crystal, space group, system, method, remark, result, observed
NbO2I, Pnma, temperature: 300, Boltzmann equation in the hybrid HSE06+D3, -, "orientationally averaged κ_ph at T = 300 K from the BTE with HSE06 force constants 8.53 W m-1 K-1; lowest principal lattice thermal conductivity (LTC) at 300 K from an HSE06 phonon BTE calculation 1.21 W m-1 K-1; anisotropy factor κ_lat(max)/κ_lat(min) at T = 300 K from the BTE with the HSE06 hybrid functional 10.28; HSE06 mean relative line width of the phonon modes at 300 K from the Peierls-Boltzmann equation 1.53 %; fractional contribution of the wave-like channel to κ_ph at T = 300 K (BTE, HSE06 force constants) 1.85 %", -
Cd2MgSe4Zn, I-4, temperature: 300, Boltzmann equation in the hybrid HSE06, -, "orientationally averaged κ_ph at T = 300 K from the BTE with HSE06 force constants 6.07 W m-1 K-1; lowest principal lattice thermal conductivity (LTC) at 300 K from an HSE06 phonon BTE calculation 5.67 W m-1 K-1; anisotropy factor κ_lat(max)/κ_lat(min) at T = 300 K from the BTE with the HSE06 hybrid functional 1.11; HSE06 mean relative line width of the phonon modes at 300 K from the Peierls-Boltzmann equation 1.20 %; fractional contribution of the wave-like channel to κ_ph at T = 300 K (BTE, HSE06 force constants) 1.00 %", -
Mg2OTe, Pmmn, temperature: 300, Boltzmann equation in the hybrid HSE06, -, "orientationally averaged κ_ph at T = 300 K from the BTE with HSE06 force constants 4.34 W m-1 K-1; lowest principal lattice thermal conductivity (LTC) at 300 K from an HSE06 phonon BTE calculation 2.95 W m-1 K-1; anisotropy factor κ_lat(max)/κ_lat(min) at T = 300 K from the BTE with the HSE06 hybrid functional 1.87; HSE06 mean relative line width of the phonon modes at 300 K from the Peierls-Boltzmann equation 3.48 %; fractional contribution of the wave-like channel to κ_ph at T = 300 K (BTE, HSE06 force constants) 6.96 %", -
olivine-type CaGaO4Y, -, temperature: 300, Boltzmann equation in the hybrid HSE06, -, "orientationally averaged κ_ph at T = 300 K from the BTE with HSE06 force constants 9.16 W m-1 K-1; lowest principal lattice thermal conductivity (LTC) at 300 K from an HSE06 phonon BTE calculation 7.34 W m-1 K-1; anisotropy factor κ_lat(max)/κ_lat(min) at T = 300 K from the BTE with the HSE06 hybrid functional 1.46; HSE06 mean relative line width of the phonon modes at 300 K from the Peierls-Boltzmann equation 1.57 %; fractional contribution of the wave-like channel to κ_ph at T = 300 K (BTE, HSE06 force constants) 4.83 %", -
AsGaMg2N4, Pmn21, temperature: 300, Boltzmann equation in the hybrid HSE06, -, "orientationally averaged κ_ph at T = 300 K from the BTE with HSE06 force constants 61.04 W m-1 K-1; lowest principal lattice thermal conductivity (LTC) at 300 K from an HSE06 phonon BTE calculation 46.87 W m-1 K-1; anisotropy factor κ_lat(max)/κ_lat(min) at T = 300 K from the BTE with the HSE06 hybrid functional 1.46; HSE06 mean relative line width of the phonon modes at 300 K from the Peierls-Boltzmann equation 0.51 %; fractional contribution of the wave-like channel to κ_ph at T = 300 K (BTE, HSE06 force constants) 0.36 %", -
AlAsGaP, R3m, "temperature: 300, grain: 20", Boltzmann equation in the hybrid HSE06, -, "orientationally averaged κ_ph at T = 300 K from the BTE with HSE06 force constants 48.23 W m-1 K-1; lowest principal lattice thermal conductivity (LTC) at 300 K from an HSE06 phonon BTE calculation 40.05 W m-1 K-1; anisotropy factor κ_lat(max)/κ_lat(min) at T = 300 K from the BTE with the HSE06 hybrid functional 1.31; HSE06 mean relative line width of the phonon modes at 300 K from the Peierls-Boltzmann equation 0.37 %; fractional contribution of the wave-like channel to κ_ph at T = 300 K (BTE, HSE06 force constants) 0.20 %; HSE06 mean lattice thermal conductivity κ_lat at 300 K including boundary scattering in 20 nm grains 7.95 W m-1 K-1", -
CaO3Sn, R-3, temperature: 300, Boltzmann equation in the hybrid HSE06, -, "orientationally averaged κ_ph at T = 300 K from the BTE with HSE06 force constants 11.92 W m-1 K-1; lowest principal lattice thermal conductivity (LTC) at 300 K from an HSE06 phonon BTE calculation 9.13 W m-1 K-1; anisotropy factor κ_lat(max)/κ_lat(min) at T = 300 K from the BTE with the HSE06 hybrid functional 1.46; HSE06 mean relative line width of the phonon modes at 300 K from the Peierls-Boltzmann equation 1.49 %; fractional contribution of the wave-like channel to κ_ph at T = 300 K (BTE, HSE06 force constants) 2.40 %", "CaO3Sn (Pnma): thermal conductivity 0.0327 W/(cm K) (318.7 K, specimen density 5.08 g/cm3, 0.57% water absorption)"
GeS2, P42/nmc, temperature: 300, Boltzmann equation in the hybrid HSE06+D3, -, "orientationally averaged κ_ph at T = 300 K from the BTE with HSE06 force constants 27.09 W m-1 K-1; lowest principal lattice thermal conductivity (LTC) at 300 K from an HSE06 phonon BTE calculation 1.58 W m-1 K-1; anisotropy factor κ_lat(max)/κ_lat(min) at T = 300 K from the BTE with the HSE06 hybrid functional 25.23; HSE06 mean relative line width of the phonon modes at 300 K from the Peierls-Boltzmann equation 0.70 %; fractional contribution of the wave-like channel to κ_ph at T = 300 K (BTE, HSE06 force constants) 0.00 %", -
HgMgO2, R-3m, temperature: 300, Boltzmann equation in the hybrid HSE06, -, "orientationally averaged κ_ph at T = 300 K from the BTE with HSE06 force constants 17.63 W m-1 K-1; lowest principal lattice thermal conductivity (LTC) at 300 K from an HSE06 phonon BTE calculation 13.52 W m-1 K-1; anisotropy factor κ_lat(max)/κ_lat(min) at T = 300 K from the BTE with the HSE06 hybrid functional 1.91; HSE06 mean relative line width of the phonon modes at 300 K from the Peierls-Boltzmann equation 2.59 %; fractional contribution of the wave-like channel to κ_ph at T = 300 K (BTE, HSE06 force constants) 1.30 %", -
Ag2BeS4Si, I-4, temperature: 300, Boltzmann equation in the hybrid HSE06, -, "orientationally averaged κ_ph at T = 300 K from the BTE with HSE06 force constants 1.67 W m-1 K-1; lowest principal lattice thermal conductivity (LTC) at 300 K from an HSE06 phonon BTE calculation 1.42 W m-1 K-1; anisotropy factor κ_lat(max)/κ_lat(min) at T = 300 K from the BTE with the HSE06 hybrid functional 1.26; HSE06 mean relative line width of the phonon modes at 300 K from the Peierls-Boltzmann equation 3.67 %; fractional contribution of the wave-like channel to κ_ph at T = 300 K (BTE, HSE06 force constants) 11.29 %", -
Au2SnF8, P-1, temperature: 300, Boltzmann equation in the hybrid HSE06+D3, -, "orientationally averaged κ_ph at T = 300 K from the BTE with HSE06 force constants 1.41 W m-1 K-1; lowest principal lattice thermal conductivity (LTC) at 300 K from an HSE06 phonon BTE calculation 0.61 W m-1 K-1; anisotropy factor κ_lat(max)/κ_lat(min) at T = 300 K from the BTE with the HSE06 hybrid functional 3.15; HSE06 mean relative line width of the phonon modes at 300 K from the Peierls-Boltzmann equation 3.69 %; fractional contribution of the wave-like channel to κ_ph at T = 300 K (BTE, HSE06 force constants) 14.31 %", -
O4Sn2Ti, P42/mbc, temperature: 300, Boltzmann equation in the hybrid HSE06, -, "orientationally averaged κ_ph at T = 300 K from the BTE with HSE06 force constants 2.46 W m-1 K-1; lowest principal lattice thermal conductivity (LTC) at 300 K from an HSE06 phonon BTE calculation 1.42 W m-1 K-1; anisotropy factor κ_lat(max)/κ_lat(min) at T = 300 K from the BTE with the HSE06 hybrid functional 3.20; HSE06 mean relative line width of the phonon modes at 300 K from the Peierls-Boltzmann equation 7.90 %; fractional contribution of the wave-like channel to κ_ph at T = 300 K (BTE, HSE06 force constants) 24.00 %", -
β-Ga2Se3, Cc, temperature: 300, Boltzmann equation in the hybrid HSE06, -, "orientationally averaged κ_ph at T = 300 K from the BTE with HSE06 force constants 5.16 W m-1 K-1; lowest principal lattice thermal conductivity (LTC) at 300 K from an HSE06 phonon BTE calculation 4.37 W m-1 K-1; anisotropy factor κ_lat(max)/κ_lat(min) at T = 300 K from the BTE with the HSE06 hybrid functional 1.45; HSE06 mean relative line width of the phonon modes at 300 K from the Peierls-Boltzmann equation 1.00 %; fractional contribution of the wave-like channel to κ_ph at T = 300 K (BTE, HSE06 force constants) 2.00 %", "Ga2Se3 (defect zinc blende, F-43m): thermal conductivity 0.51 W/(m K) (lattice part)"
Dy2MgTiO6, P21/c, temperature: 300, Boltzmann equation in the hybrid HSE06, -, "orientationally averaged κ_ph at T = 300 K from the BTE with HSE06 force constants 4.75 W m-1 K-1; lowest principal lattice thermal conductivity (LTC) at 300 K from an HSE06 phonon BTE calculation 4.54 W m-1 K-1; anisotropy factor κ_lat(max)/κ_lat(min) at T = 300 K from the BTE with the HSE06 hybrid functional 1.11; HSE06 mean relative line width of the phonon modes at 300 K from the Peierls-Boltzmann equation 2.67 %; fractional contribution of the wave-like channel to κ_ph at T = 300 K (BTE, HSE06 force constants) 10.55 %", -
AgCuCdSnSe4, I-4, temperature: 300, Boltzmann equation in the hybrid HSE06, -, orientationally averaged κ_ph at T = 300 K from the BTE with HSE06 force constants 2.12 W m-1 K-1; lowest principal lattice thermal conductivity (LTC) at 300 K from an HSE06 phonon BTE calculation 1.83 W m-1 K-1; anisotropy factor κ_lat(max)/κ_lat(min) at T = 300 K from the BTE with the HSE06 hybrid functional 1.24; average frequency-normalised phonon broadening at 300 K at the HSE06 level 5.3 %, -
Al4As4CdSe, R3m, "temperature: 300, grain: 1", Boltzmann equation in the hybrid HSE06, -, "orientationally averaged κ_ph at T = 300 K from the BTE with HSE06 force constants 16.52 W m-1 K-1; lowest principal lattice thermal conductivity (LTC) at 300 K from an HSE06 phonon BTE calculation 5.79 W m-1 K-1; anisotropy factor κ_lat(max)/κ_lat(min) at T = 300 K from the BTE with the HSE06 hybrid functional 3.78; HSE06 mean relative line width of the phonon modes at 300 K from the Peierls-Boltzmann equation 0.57 %; fractional contribution of the wave-like channel to κ_ph at T = 300 K (BTE, HSE06 force constants) 0.56 %; average lattice thermal conductivity at 300 K for a grain size of 1 nm (BTE, HSE06) 0.613 W m-1 K-1", -
MgTa2O6, P42/mnm, temperature: 300, Boltzmann equation in the hybrid HSE06, -, "orientationally averaged κ_ph at T = 300 K from the BTE with HSE06 force constants 6.74 W m-1 K-1; lowest principal lattice thermal conductivity (LTC) at 300 K from an HSE06 phonon BTE calculation 6.10 W m-1 K-1; anisotropy factor κ_lat(max)/κ_lat(min) at T = 300 K from the BTE with the HSE06 hybrid functional 1.16; HSE06 mean relative line width of the phonon modes at 300 K from the Peierls-Boltzmann equation 2.99 %; fractional contribution of the wave-like channel to κ_ph at T = 300 K (BTE, HSE06 force constants) 8.20 %", -
O4ScV, Cmcm, "temperature: 300, grain: 20", Boltzmann equation in the hybrid HSE06, -, "orientationally averaged κ_ph at T = 300 K from the BTE with HSE06 force constants 10.28 W m-1 K-1; lowest principal lattice thermal conductivity (LTC) at 300 K from an HSE06 phonon BTE calculation 7.71 W m-1 K-1; anisotropy factor κ_lat(max)/κ_lat(min) at T = 300 K from the BTE with the HSE06 hybrid functional 1.66; HSE06 mean relative line width of the phonon modes at 300 K from the Peierls-Boltzmann equation 1.50 %; fractional contribution of the wave-like channel to κ_ph at T = 300 K (BTE, HSE06 force constants) 3.23 %; HSE06 mean lattice thermal conductivity κ_lat at 300 K including boundary scattering in 20 nm grains 4.52 W m-1 K-1", -
KGdS4, P4/nbm, temperature: 300, Boltzmann equation in the hybrid HSE06, without scattering by spins, orientationally averaged κ_ph at T = 300 K from the BTE with HSE06 force constants 3.29 W m-1 K-1; lowest principal lattice thermal conductivity (LTC) at 300 K from an HSE06 phonon BTE calculation 1.51 W m-1 K-1; anisotropy factor κ_lat(max)/κ_lat(min) at T = 300 K from the BTE with the HSE06 hybrid functional 2.77, -
AlSb, -, temperature: 300, Boltzmann equation in the hybrid HSE06, -, "orientationally averaged κ_ph at T = 300 K from the BTE with HSE06 force constants 60.57 W m-1 K-1; lowest principal lattice thermal conductivity (LTC) at 300 K from an HSE06 phonon BTE calculation 60.57 W m-1 K-1; anisotropy factor κ_lat(max)/κ_lat(min) at T = 300 K from the BTE with the HSE06 hybrid functional 1.00; HSE06 mean relative line width of the phonon modes at 300 K from the Peierls-Boltzmann equation 0.16 %; fractional contribution of the wave-like channel to κ_ph at T = 300 K (BTE, HSE06 force constants) 0.40 %", "thermal conductivity 60 W/(m K) (298 K, undoped)"
AlGeP, R3m, temperature: 300, Boltzmann equation in the hybrid HSE06, -, "orientationally averaged κ_ph at T = 300 K from the BTE with HSE06 force constants 45.82 W m-1 K-1; lowest principal lattice thermal conductivity (LTC) at 300 K from an HSE06 phonon BTE calculation 28.21 W m-1 K-1; anisotropy factor κ_lat(max)/κ_lat(min) at T = 300 K from the BTE with the HSE06 hybrid functional 1.94; HSE06 mean relative line width of the phonon modes at 300 K from the Peierls-Boltzmann equation 0.37 %; fractional contribution of the wave-like channel to κ_ph at T = 300 K (BTE, HSE06 force constants) 0.18 %", -
HgMgTe2, R3m, temperature: 300, Boltzmann equation in the hybrid HSE06, -, "orientationally averaged κ_ph at T = 300 K from the BTE with HSE06 force constants 2.53 W m-1 K-1; lowest principal lattice thermal conductivity (LTC) at 300 K from an HSE06 phonon BTE calculation 2.03 W m-1 K-1; anisotropy factor κ_lat(max)/κ_lat(min) at T = 300 K from the BTE with the HSE06 hybrid functional 1.36; HSE06 mean relative line width of the phonon modes at 300 K from the Peierls-Boltzmann equation 3.99 %; fractional contribution of the wave-like channel to κ_ph at T = 300 K (BTE, HSE06 force constants) 2.78 %", -
CaNb2O4, Pbcm, temperature: 300, Boltzmann equation in the hybrid HSE06, -, "orientationally averaged κ_ph at T = 300 K from the BTE with HSE06 force constants 26.43 W m-1 K-1; lowest principal lattice thermal conductivity (LTC) at 300 K from an HSE06 phonon BTE calculation 11.34 W m-1 K-1; anisotropy factor κ_lat(max)/κ_lat(min) at T = 300 K from the BTE with the HSE06 hybrid functional 3.17; HSE06 mean relative line width of the phonon modes at 300 K from the Peierls-Boltzmann equation 0.54 %; fractional contribution of the wave-like channel to κ_ph at T = 300 K (BTE, HSE06 force constants) 1.42 %", -
BCuHg2Se4, I-4, temperature: 300, Boltzmann equation in the hybrid HSE06, -, "orientationally averaged κ_ph at T = 300 K from the BTE with HSE06 force constants 0.84 W m-1 K-1; lowest principal lattice thermal conductivity (LTC) at 300 K from an HSE06 phonon BTE calculation 0.79 W m-1 K-1; anisotropy factor κ_lat(max)/κ_lat(min) at T = 300 K from the BTE with the HSE06 hybrid functional 1.11; HSE06 mean relative line width of the phonon modes at 300 K from the Peierls-Boltzmann equation 4.00 %; fractional contribution of the wave-like channel to κ_ph at T = 300 K (BTE, HSE06 force constants) 11.00 %", -